DFT results

According to LAK on r2SCAN geometries, an O atom (neighbours Ga at 1.81 Å (which has 3 O), Zn at 1.92 Å (4 O), Zn at 1.95 Å (4 O); 2.14 Å from the defect) at an O vacancy (charge +1; the missing O was bonded to 2 Ga and 1 Zn; nearest metals Ga at 1.7 Å, Ga at 1.8 Å, Zn at 2.1 Å, Zn at 3.1 Å and Ga at 3.3 Å) in gallium zinc oxide (amorphous, 2 Ga per 1 Zn) (remark: a learned potential made the glass; this form is never the stable one in HSE06) has a s-orbital spin population in the atom's PAW sphere of 0.008 electrons and a p spin population ρ_p inside the atom's PAW sphere of 0.084 electrons.

At the r2SCAN level, In at the Ru position in intermetallic RuTi (Pm-3m, No. 221) (remark: not checked against measurements) shows a solution energy of In relative to bulk In and bulk Ru of 2.30 eV.

At the r2SCAN on HSE06 geometries level, F on O's site next to N on O's site in anatase TiO2 (I41/amd) (charge +1, spin 1/2, about Cs symmetry, nucleus: Ti with 4 O at 1.81 to 1.98 Å, 1 N at 2.05 Å and 1 F at 2.12 Å, 2.05 Å from the atom with the most spin) (remark: this charge is never the stable one; in a test radical the isotropic part was over 25% off the all-electron value) shows an isotropic HFCC of titanium-47 of 6.59 MHz and an axial component of the ⁴⁷Ti hyperfine tensor, (A∥ − a_iso)/2 of 0.42 MHz.

At the r2SCAN on HSE06 geometries level, Ru at the Ti position in antiferrodistortive strontium titanium oxide (charge -1, spin 1/2, about C4h symmetry) (remark: some of the distortion may be the host's own) shows a net unpaired spin on all oxygen atoms combined of 0.26 electrons, a net unpaired spin on all ruthenium atoms combined of 0.78 electrons, a net unpaired spin on all strontium atoms combined of 0.00 electrons and a net unpaired spin on all titanium atoms combined of -0.04 electrons.

At the r2SCAN level, an O atom (bonded to 1 Ga and 3 Zn; 3.85 Å from the defect) at interstitial H (charge +1; as a hydroxyl; nearest metals Zn at 2.5 Å, Zn at 2.5 Å, Zn at 2.6 Å, Zn at 2.8 Å and Zn at 2.9 Å) in gallium zinc oxide (amorphous, 1 Ga per 5 Zn) (remark: such values missed their lab check; a learned potential made the glass; includes a lasting rearrangement of the glass; the sign means little, as η is near 1) shows a ¹⁷O C_Q of 3.06 MHz and an electric field gradient asymmetry parameter of 0.99.

According to RPBE, Ru at the coincidence interface between Ir(111) and bcc Ta(110) (one solute atom per 0.77 nm², matched at 6:5 surface cells, rotated by 19.5°, Ta strained by 0.8% and -1.3%) (remark: not checked against measurements; an idealized interface, with no sites tried inside the Ta) has a lowest segregation energy, referenced to a substitutional site in bulk Ir (negative values favour segregation) of 0.03 eV.

According to TASK on r2SCAN geometries, hexagonal SiC (4H, P6₃mc) with 3.0×10²¹ V atoms/cm³ occupying 6.25% of the Si positions (periodic array of neutral dopants, site beside 4 C (quasi-cubic), at the undoped r2SCAN lattice, no spin-orbit coupling) (remark: not checked against measurements; one dopant per cell can't show mixed charge states) has a number of delocalized host-band carriers per dopant atom of 0.00.

At the r2SCAN+rVV10 on r2SCAN geometries level, one impact of a neutral 50 eV Ar atom on bare a-Al2O3 surface (incident along the normal, aimed at a point 0.1 Å from the highest Al atom, on a line that passes 0.10 Å from Al 0.5 Å below the top and 1.69 Å from O at the top, slab at 0 K) (remark: not checked against measurements; one trajectory, not a mean; a learned potential made the glass; too near zero to tell its sign) shows an E_final − E_initial (relaxed slab + outgoing species at rest vs. untouched slab + free projectile) of 0.09 eV.

At the r2SCAN ΔSCF on r2SCAN+rVV10 geometries level, an N atom (bonded to 2 H and N, and to Hf of the surface; one of 2 alike) of intact adsorbed N2H4 on amorphous HfO2 with 6.7 F per nm² (coverage 0.84 per nm²) (remark: its lab check passed, but had no case like this; one small patch, and a learned potential made the glass; the surface is metastable, as it has a lower form; a bond of the surface opens) shows a N 1s core ionization energy (relative to the vacuum level of the surface with no adsorbate, calibrated using one experimental peak) of 407.46 eV.

At the PBE0-D3(BJ)//ωB97X-D3(BJ) level, the gas-phase protolysis Ti(CH3O)2Br2 + CH3OH → Ti(CH3O)3Br + HBr (remark: the same calculation in ωB97M-V missed its lab check on transition metals' reaction enthalpies) shows an enthalpy change of the reaction at 298 K of 18.6 kJ/mol.

According to r2SCAN-D4/SMD//B3LYP-D4, Si–O bond cleavage in Si(OSiH3)2F-OSiH3 (a cluster model of SiO2) by F⁻ in aqueous solution (3 further explicit waters, etchant at 1 mol/L, associative path) (remark: this method missed its lab check; the change with temperature is unreliable; rough, as its top isn't a saddle) has a log₁₀(k_TST/s⁻¹) per bond (80 °C, [etchant] = 1 M) of 1.5.

At the r2SCAN level, Si at the La position in hexagonal lanthanum(III) oxide (P-3m1, No. 164) (net spin 0 μB at charge +1 and 1 μB at charge 0) (remark: one charge is never the lowest (negative U); depends on the cell's size; such values missed their lab check) shows a reorganization energy in charge state +1, from the optimized geometry of charge state 0 of 0.95 eV, a Huang–Rhys S of the final charge state +1 after a vertical transition at the geometry of charge state 0 of 30, an effective phonon energy ħΩ in charge state +1, along the +1/0 configuration coordinate of 25 meV and an effective phonon energy ħΩ in charge state 0, along the +1/0 configuration coordinate of 24 meV.

According to HISS, a pair made of the As vacancy and a H interstitial in zincblende gallium(III) arsenide (net spin 1 μB at charge +1 and 0 μB at charge 0) (remark: one charge is never the lowest (negative U); from an extrapolated curve; such values missed their lab check) has a reorganization energy in charge state +1, from the optimized geometry of charge state 0 of 0.87 eV.

According to rev-vdW-DF2, the band of the antisymmetric Rh-O stretch of O bonded to C and three Rh (mixed with the skeletal bend at Rh bonded to O and 9 Rh; the higher in wavenumber of 2 such; one mode per cell) at the reacting site before the step OMe* + H* → MeOH (earlier: MeOH dissociates at a bond to H) on bare Rh(111) (1.0 nm² cell) (remark: not checked against measurements) has an infrared intensity per cell for polarization perpendicular to the surface of 0.1 km/mol.

At the transition-state theory with Eckart tunneling on PBE0-D3(BJ)//ωB97X-D3(BJ) level, the gas-phase ligand-exchange reaction WH(O)F3 + BH3 → WH2(O)F2 + BH2F (remark: not checked against measurements; in ωB97M-V at 300 °C it's limited by collisions, so only an upper bound; overstated, as the saddle lies below the reactants) shows a common logarithm of the high-pressure limiting rate coefficient in cm³ molecule⁻¹ s⁻¹ at 100 °C of -9.2, a common logarithm of the high-pressure limiting rate coefficient in cm³ molecule⁻¹ s⁻¹ at 200 °C of -9.2, a common logarithm of the high-pressure limiting rate coefficient in cm³ molecule⁻¹ s⁻¹ at 300 °C of -9.2 and a common logarithm of the high-pressure limiting rate coefficient in cm³ molecule⁻¹ s⁻¹ at 400 °C of -9.4.

At the r2SCAN level, the bound S–vacancy pair, with the vacancy on the N site, in tantalum heminitride (P-31m, No. 162) (the lowest of the inequivalent N sites, S next to 6 Ta) shows a q_Bader(S) of -1.64 e and a V_Bader(S) of 15.2 Å3.